| Crystal | Space group | System | Method | Remark | Result |
|---|---|---|---|---|---|
| FrLi3S2 | P-3m1 | - | HSE06 | - | optical transition energy (median) 7.535 eV |
| KCd2Zn2As3 | R-3m | (11-20) surface, 10.5 Å film | HSE06 | - | nearest-neighbor distance averaged over all atoms 2.629 Å; film thickness t from the outermost nuclear positions 9.124 Å; minimum distance between any two atoms 2.361 Å |
| CuB2SnO6 | No. 2 | S_O (site 1 of 3), 1/18 substitution | DD-RSH-CAM | - | calculated highest occupied to lowest unoccupied eigenvalue gap 4.561 eV; total magnetic moment per cell 3 μ_B; maximum site-projected spin moment 0.906 μ_B |
| Cu2HgSiSTe3 | No. 8 | - | HSE06 | - | calculated widest DOS gap near the Fermi level E_F 0.897 eV; calculated highest occupied to lowest unoccupied eigenvalue gap 0.897 eV |
| Fr8Hg2AsP3 | No. 6 | - | HSE06 | - | atomic volume 49 Å³/atom |
| TlCdInBr6 | - | slab cut parallel to the (11-20) plane, ca. 10 Å thick | HSE06 | - | calculated lowest direct band-gap energy E_dir 3.813 eV |
| CaIr2SiGe | No. 129 | - | PBEsol | without LO-TO splitting | highest Γ-point phonon frequency 450 cm^-1 |
| UOTe | No. 129 | N_O, 1/8 substitution | HSE06 | - | near-Fermi-level density of states (DOS, window half-width ≈ 0.4 eV) 0.210 states/eV per atom; spin polarization near E_F 3.68 %; total magnetic moment per cell 16.19 μ_B; maximum site-projected spin moment 1.714 μ_B |